First-principles data

crystal  space group  system  theory  surface energy σ [J/m2]
Cs2WO4  Pnma  (101) surface  r²SCAN+rVV10  0.31